First-principles data

compound, space group, case, theory, remark, calculated band gap E_g [eV], lab value
orthorhombic Ca₂OCl₂, No. 72, -, GW (G0W0 from r2SCAN), -, 6.7, -
Cu2ZnNiO4, P4122, -, HSEsol, -, 2.8, -
Ir3Ge, I4/mcm, -, r²SCAN, -, 0.0, -
tetragonal HfSrO₃, No. 99, -, PBE0, -, 6.1, "HfSrO3 (cubic perovskite, Pm-3m): band gap 6.1 eV"
tetragonal Ga₄Si₃O₁₂, No. 122, -, r²SCAN, -, 4.6, -
orthorhombic Tm₂Te₃, No. 70, -, HSE06, 4f levels left out, 1.1, -
KBaTiNbO6, R3m, -, TASK, -, 3.1, -
tetragonal MoSiO₄, No. 141, spin polarization neglected, r2SCAN+U, -, 0.8, -
hexagonal NdN, No. 186, -, HSE06, 4f levels left out, 2.3, -
tetragonal NbYN₂, No. 141, -, HSE06, -, 0.0, -
orthorhombic ordered KGa₀.₅Al₀.₅O₂, No. 61, -, HSE06, -, 5.3, -
cubic CuLi₂Sb, No. 216, -, HSE06, -, 0.9, -
NaCoMnGeO6, P312, -, HSE06, -, 4.0, -
trigonal Ta₃RhAl₂O₆F₁₂, No. 147, -, an optimally tuned hybrid with spin-orbit coupling, -, 5.7, -
tetragonal ordered Cd₀.₅Zn₀.₅As₂, No. 76, -, r2SCAN+rVV10, -, 1.1, -
tetragonal Be₃ZnSe₄, No. 115, -, HSE06, -, 3.4, -
rhombohedral Ta₄Tl₃O₁₂, No. 166, -, r²SCAN, -, 0.0, -
rhombohedral TlNaO₂, No. 166, -, HSE06, -, 1.8, -
tetragonal Ba₃BO₄F, No. 140, -, HSE06, -, 4.9, -
monoclinic Pb₇Sb₂F₂₀, No. 12, -, HSE06, -, 5.7, -
Y4ON3, Pm-3m, -, r²SCAN, -, 0.0, -
orthorhombic TlBr₃, No. 66, -, r²SCAN, -, 1.9, -
cubic NdSr₃O₄, No. 221, -, r2SCAN+rVV10, 4f levels left out, 0.0, -
KAuH3, I4/mmm, -, DD-r2SCANH with spin-orbit coupling, -, 2.4, -
trigonal Cs₂PtC₁₈H₁₈Cl₆, No. 164, -, r2SCAN+rVV10, -, 0.5, -
Cs2AlOHF5, P21/c, -, HSE06, -, 6.3, -
tetragonal HgBiBa₂O₆, No. 87, -, r²SCAN, -, 0.0, -
orthorhombic Re₂Ba₂O₉, No. 62, start: r²SCAN, GW (G0W0 from r2SCAN), -, 4.8, -
monoclinic AlAs₃Te₆, No. 8, -, HSEsol, -, 0.7, -
orthorhombic ZnSiN₂, No. 33, -, DD-RSH-CAM with spin-orbit coupling, -, 5.5, -
PmCu2BS4, I-42m, -, HSE06, 4f levels left out, 1.1, -
calcium ferrite-type Sc₂SrO₄, -, -, HSE06, -, 5.2, -